{"compound": "wurtzite GaN", "space_group": "P63mc", "system": "Mn on Ga's site next to a vacancy of Ga, charge +1, spin 2, about C1 symmetry, nucleus: Mn with 4 N at 1.68 to 1.86 Å, part of the defect and with the most spin", "method": "PBEsol on HSE06 geometries", "remark": "not checked against measurements; a state with opposed spins is lower; the ground state is unsure", "quadrupole coupling eQVzz/h of ⁵⁵Mn [MHz]": -25.3}